When V5Ni in Cmmm, No. 65 (under an applied pressure of 6 GPa) is calculated with DFT (r2SCAN), the lowest zone-center optical phonon frequency (negative if imaginary) is 148.5 cm⁻¹.